compound & space group & system & functional & remark & result \\
\hline
ordered Sn0.4Ge0.6 & #80 & - & DFT (r2SCAN) & - & a 9.527 Å; unit-cell edge length c 6.039 Å \\
copper (Cu) & - & vanadium at a substitutional site, V doping level: 6.25% & DFT (r2SCAN) & - & a 3.603 Å; doped-site bond distance d_avg, averaged over the 12 nearest neighbours 2.568 Å; relative change in mean atomic volume 2.336 % \\
Bi4STe5 & P1 & Cd substituting for Bi (site 4 of 4), 1 in 12 & rVV10 & - & a 4.424 Å; unit-cell parameter b 7.628 Å; unit-cell edge length c 10.44 Å; doped-site bond distance d_avg, averaged over the 6 nearest neighbours 3.106 Å; relative change in mean atomic volume -1.919 % \\
Hf3Ge2 & #127 & Bi-for-Hf substitution (4-fold site), 1 out of 18 & DFT (r2SCAN) & - & a 7.169 Å; unit-cell edge length c 3.687 Å; doped-site bond distance d_avg, averaged over the 4 nearest neighbours 2.931 Å; relative change in mean atomic volume 1.071 % \\
Tl2Pb2Se3 & #2 & Hg-for-Tl substitution, 1 out of 8 & DFT (r2SCAN) & - & a 4.355 Å; unit-cell parameter b 6.923 Å; unit-cell edge length c 7.549 Å; doped-site bond distance d_avg, averaged over the 7 nearest neighbours 3.364 Å; relative change in mean atomic volume -2.243 % \\
Cu3PSe4 & Pmn21 & Co substituting for Cu (site 2 of 2), 1 in 12 & DFT (r2SCAN) & - & a 7.663 Å; unit-cell parameter b 6.654 Å; unit-cell edge length c 6.399 Å; doped-site bond distance d_avg, averaged over the 4 nearest neighbours 2.375 Å; relative change in mean atomic volume -0.035 % \\
Co5Pd & #164 & Pt-for-Pd substitution, Pt doping level: 25% & DFT-PBEsol & - & a 2.535 Å; unit-cell edge length c 24.32 Å; doped-site bond distance d_avg, averaged over the 12 nearest neighbours 2.650 Å; relative change in mean atomic volume 0.532 % \\
Ta4In & C2/m & - & DFT (r2SCAN) & - & a 13.67 Å; unit-cell parameter b 4.761 Å; unit-cell edge length c 2.889 Å; volumetric mass density 14.92 g/cc; average nearest-neighbor distance 2.771 Å; angle β between the conventional lattice vectors a and c 96.92 degrees \\
Sc3Co8Cu & Cm & Fe substituting for Co (site 2 of 4), 1 in 24 & DFT (r2SCAN) & - & a 8.392 Å; unit-cell parameter b 4.844 Å; unit-cell edge length c 8.317 Å; doped-site bond distance d_avg, averaged over the 6 nearest neighbours 2.424 Å; relative change in mean atomic volume 0.341 % \\
H2Cu3O2F4 & #14 & S-for-O substitution, 1 out of 8 & DFT (r2SCAN) & not the ground state & a 5.577 Å; unit-cell parameter b 4.825 Å; unit-cell edge length c 9.976 Å; ⟨dNN⟩ at the dopant site 1.386 Å; relative change in mean atomic volume 3.023 % \\
MoNi2Si3 & #160 & Sb-for-Si substitution (site 2 of 3), 1 out of 12 & DFT (r2SCAN) & - & a 3.787 Å; unit-cell edge length c 20.42 Å; doped-site bond distance d_avg, averaged over the 4 nearest neighbours 2.443 Å; relative change in mean atomic volume 3.500 % \\
Ti3Cu2Al & #123 & Ag-for-Cu substitution, 1 out of 8 & DFT (r2SCAN) & - & a 2.808 Å; unit-cell edge length c 11.37 Å; doped-site bond distance d_avg, averaged over the 12 nearest neighbours 2.780 Å; relative change in mean atomic volume 1.660 % \\
TaNbMoAl9 & #42 & Pb-for-Al substitution (next to 8 Al, 2 Mo and 2 Nb), 1 out of 27 & DFT (r2SCAN) & - & a 5.438 Å; unit-cell parameter b 8.507 Å; unit-cell edge length c 16.30 Å; doped-site bond distance d_avg, averaged over the 12 nearest neighbours 2.899 Å; relative change in mean atomic volume 1.889 % \\
Ti6GaSi & P-6m2 & - & DFT (r2SCAN) & - & a 5.655 Å; unit-cell edge length c 4.563 Å \\
AuCu2AlS4 & #121 & - & DFT (r2SCAN) & - & a 5.395 Å; unit-cell edge length c 10.47 Å \\
A15 V3Ir & - & Zn-for-Ir substitution, 1 out of 8 & DFT (r2SCAN) & - & a 4.754 Å; doped-site bond distance d_avg, averaged over the 12 nearest neighbours 2.667 Å; relative change in mean atomic volume -0.132 % \\